With r²SCAN, we obtain for rubidium titanium tungsten oxide (Rb2TiW3O12) (space group No. 5) an electron DOS mass mde of 5.8 mₑ, a conduction band effective density of states Nc at 300 K of 3.5e+20 cm⁻³, an energy offset of the second conduction band from the first of 0.14 eV, a hole effective mass of 3.4 mₑ, a hole DOS mass mdh of 5.1 mₑ and a 300 K effective density of valence-band states NV of 2.9e+20 cm⁻³.
Calculations on cesium thallium cobalt fluoride (Cs3TlCo2F8) (space group No. 164) with r2SCAN+U yield an electron DOS mass mde of 4.6 mₑ, a conduction band effective density of states Nc at 300 K of 2.5e+20 cm⁻³, a CB1–CB2 separation within the CBM spin channel of 0.29 eV, a hole DOS mass mdh of 43 mₑ, a 300 K effective density of valence-band states NV of 7e+21 cm⁻³ and an E(VB) − E(VB−1) in the spin channel of the valence-band maximum of 0.00 eV.
With r2SCAN+U, we obtain for sodium copper cobalt fluoride (NaCuCoF5) (space group No. 2) an electron DOS mass mde of 8.6 mₑ, a conduction band effective density of states Nc at 300 K of 6.3e+20 cm⁻³, a CB1–CB2 separation within the CBM spin channel of 0.01 eV, an energy separation to the opposite-spin conduction band minimum of 2.36 eV, a hole effective mass of 4.3 mₑ and a hole DOS mass mdh of 3.2 mₑ.
Calculations on lithium cerium promethium selenide (Li2CePmSe4) (space group No. 10) with r²SCAN yield an electron DOS mass mde of 0.85 mₑ, a conduction band effective density of states Nc at 300 K of 2e+19 cm⁻³, a CB1–CB2 separation within the CBM spin channel of 0.03 eV, a hole DOS mass mdh of 29 mₑ, a 300 K effective density of valence-band states NV of 3.9e+21 cm⁻³ and an E(VB) − E(VB−1) in the spin channel of the valence-band maximum of 1.29 eV.
Calculations on barium actinium iridium oxide (Ba2AcIrO6) (space group No. 12) with r²SCAN yield an electron DOS mass mde of 3.4 mₑ, a conduction band effective density of states Nc at 300 K of 1.6e+20 cm⁻³, a CB1–CB2 separation within the CBM spin channel of 0.03 eV, a hole effective mass of 3.1 mₑ, a hole DOS mass mdh of 3.6 mₑ and a 300 K effective density of valence-band states NV of 1.7e+20 cm⁻³.
With r²SCAN, we obtain for Tl2ReF7 (space group C2/c) an electron DOS mass mde of 7.1 mₑ, a conduction band effective density of states Nc at 300 K of 4.8e+20 cm⁻³, a CB1–CB2 separation within the CBM spin channel of 0.00 eV, an energy separation to the opposite-spin conduction band minimum of 0.58 eV, a hole effective mass of 24 mₑ and a hole DOS mass mdh of 12 mₑ.
Calculations on CsLaSnI6 (space group P312) with r2SCAN+rVV10 yield an electron DOS mass mde of 6.8 mₑ, a conduction band effective density of states Nc at 300 K of 4.4e+20 cm⁻³, an energy offset of the second conduction band from the first of 0.02 eV, a hole effective mass of 3.6 mₑ, a hole DOS mass mdh of 4.2 mₑ and a 300 K effective density of valence-band states NV of 2.1e+20 cm⁻³.
Calculations on GaAlP2 (space group R3m) with r²SCAN yield an electron DOS mass mde of 1.3 mₑ, a conduction band effective density of states Nc at 300 K of 3.7e+19 cm⁻³, an energy offset of the second conduction band from the first of 0.18 eV, a hole effective mass of 0.51 mₑ, a hole DOS mass mdh of 1.5 mₑ and a 300 K effective density of valence-band states NV of 4.7e+19 cm⁻³.
With r2SCAN+U, we obtain for radium chromium fluoride (Ra2CrF6) (space group No. 64) an electron DOS mass mde of 6.4 mₑ, a conduction band effective density of states Nc at 300 K of 4e+20 cm⁻³, a CB1–CB2 separation within the CBM spin channel of 0.00 eV, an energy separation to the opposite-spin conduction band minimum of 0.15 eV, a hole effective mass of 8.4 mₑ and a hole DOS mass mdh of 8.2 mₑ.
Calculations on Rb2P2S6 (space group No. 71) with r2SCAN+rVV10 yield an electron DOS mass mde of 2.0 mₑ, a conduction band effective density of states Nc at 300 K of 7e+19 cm⁻³, an energy offset of the second conduction band from the first of 0.68 eV, a hole effective mass of 1.2 mₑ, a hole DOS mass mdh of 3.3 mₑ and a 300 K effective density of valence-band states NV of 1.5e+20 cm⁻³.
With r²SCAN, we obtain for gold tantalum fluoride (AuTaF6) (space group No. 148) an electron DOS mass mde of 0.88 mₑ, a conduction band effective density of states Nc at 300 K of 2.1e+19 cm⁻³, an energy offset of the second conduction band from the first of 1.56 eV, a hole effective mass of 5.1 mₑ, a hole DOS mass mdh of 16 mₑ and a 300 K effective density of valence-band states NV of 1.6e+21 cm⁻³.
Calculations on Li2TeBr6 (space group No. 162) with r2SCAN+rVV10 yield an electron DOS mass mde of 3.0 mₑ, a conduction band effective density of states Nc at 300 K of 1.3e+20 cm⁻³, an energy offset of the second conduction band from the first of 0.00 eV, a hole effective mass of 1.6 mₑ, a hole DOS mass mdh of 2.1 mₑ and a 300 K effective density of valence-band states NV of 7.8e+19 cm⁻³.
With r2SCAN+rVV10, we obtain for RbSrGeCl5 (space group No. 15) an electron DOS mass mde of 3.4 mₑ, a conduction band effective density of states Nc at 300 K of 1.6e+20 cm⁻³, an energy offset of the second conduction band from the first of 0.04 eV, a hole effective mass of 3.0 mₑ, a hole DOS mass mdh of 9.3 mₑ and a 300 K effective density of valence-band states NV of 7.2e+20 cm⁻³.
Calculations on C2H6MnO6P2 (space group No. 2) with r2SCAN+rVV10 yield an electron DOS mass mde of 9.5 mₑ, a conduction band effective density of states Nc at 300 K of 7.3e+20 cm⁻³, a CB1–CB2 separation within the CBM spin channel of 0.01 eV, an energy separation to the opposite-spin conduction band minimum of 0.10 eV, a hole effective mass of 5.7 mₑ and a hole DOS mass mdh of 4.5 mₑ.
Calculations on KFe(CO3)(PO4) (space group No. 4) with r2SCAN+U yield an electron DOS mass mde of 15 mₑ, a conduction band effective density of states Nc at 300 K of 1.5e+21 cm⁻³, a CB1–CB2 separation within the CBM spin channel of 0.00 eV, a hole effective mass of 2.4 mₑ, a hole DOS mass mdh of 6.7 mₑ and a 300 K effective density of valence-band states NV of 4.4e+20 cm⁻³.
With r²SCAN, we obtain for potassium barium ruthenium oxide (K3Ba2RuO6) (space group No. 12) an electron DOS mass mde of 14 mₑ, a conduction band effective density of states Nc at 300 K of 1.4e+21 cm⁻³, a CB1–CB2 separation within the CBM spin channel of 0.00 eV, a hole effective mass of 7.1 mₑ, a hole DOS mass mdh of 10 mₑ and a 300 K effective density of valence-band states NV of 8e+20 cm⁻³.
Calculations on rubidium potassium copper fluoride (RbKCu2F8) (space group No. 82) with r²SCAN yield an electron DOS mass mde of 7.2 mₑ, a conduction band effective density of states Nc at 300 K of 4.8e+20 cm⁻³, an energy offset of the second conduction band from the first of 0.00 eV, a hole effective mass of 48 mₑ, a hole DOS mass mdh of 41 mₑ and a 300 K effective density of valence-band states NV of 6.5e+21 cm⁻³.
Calculations on NaPbInF6 (space group P42nm) with r²SCAN yield an electron DOS mass mde of 3.8 mₑ, a conduction band effective density of states Nc at 300 K of 1.9e+20 cm⁻³, an energy offset of the second conduction band from the first of 0.00 eV, a hole effective mass of 3.0 mₑ, a hole DOS mass mdh of 15 mₑ and a 300 K effective density of valence-band states NV of 1.5e+21 cm⁻³.
Calculations on PaOS (space group P4/nmm) with r²SCAN yield an electron DOS mass mde of 11 mₑ, a conduction band effective density of states Nc at 300 K of 9.2e+20 cm⁻³, a CB1–CB2 separation within the CBM spin channel of 0.00 eV, a hole effective mass of 4.1 mₑ, a hole DOS mass mdh of 9.8 mₑ and a 300 K effective density of valence-band states NV of 7.7e+20 cm⁻³.
With r²SCAN, we obtain for sodium indium sulfide (NaIn5S8) (space group No. 216) an electron DOS mass mde of 0.13 mₑ, a conduction band effective density of states Nc at 300 K of 1.2e+18 cm⁻³, an energy offset of the second conduction band from the first of 1.26 eV, a hole effective mass of 2.5 mₑ, a hole DOS mass mdh of 12 mₑ and a 300 K effective density of valence-band states NV of 1e+21 cm⁻³.
Calculations on Cd3(PO4)2 (space group No. 14) with r²SCAN yield an electron DOS mass mde of 0.41 mₑ, a conduction band effective density of states Nc at 300 K of 6.5e+18 cm⁻³, an energy offset of the second conduction band from the first of 1.86 eV, a hole effective mass of 1.7 mₑ, a hole DOS mass mdh of 1.8 mₑ and a 300 K effective density of valence-band states NV of 6.1e+19 cm⁻³.
With r²SCAN, we obtain for niobium osmium antimonide (NbOsSb) (space group No. 216) an electron DOS mass mde of 0.65 mₑ, a conduction band effective density of states Nc at 300 K of 1.3e+19 cm⁻³, an energy offset of the second conduction band from the first of 1.65 eV, a hole effective mass of 0.57 mₑ, a hole DOS mass mdh of 2.3 mₑ and a 300 K effective density of valence-band states NV of 8.7e+19 cm⁻³.
With r²SCAN, we obtain for lanthanum nickel nitride (LaNiN3) (space group No. 12) an electron DOS mass mde of 3.1 mₑ, a conduction band effective density of states Nc at 300 K of 1.3e+20 cm⁻³, an energy offset of the second conduction band from the first of 0.08 eV, a hole effective mass of 0.89 mₑ, a hole DOS mass mdh of 1.2 mₑ and a 300 K effective density of valence-band states NV of 3.5e+19 cm⁻³.
With r2SCAN+rVV10, we obtain for bismuth indium selenide (BiIn3Se6) (space group No. 11) an electron DOS mass mde of 0.55 mₑ, a conduction band effective density of states Nc at 300 K of 1e+19 cm⁻³, an energy offset of the second conduction band from the first of 0.30 eV, a hole effective mass of 1.6 mₑ, a hole DOS mass mdh of 2.3 mₑ and a 300 K effective density of valence-band states NV of 8.9e+19 cm⁻³.